Computed values

Within r²SCAN, Ta4Cr (space group No. 166) is found to have a density ρ of 15.40 g/cm³, an average nearest-neighbor distance of 2.721 Å, an a-axis length of 4.553 Å, a unit-cell edge length c of 13.98 Å and a d_avg (Ta site to first-shell neighbours) of 2.905 Å.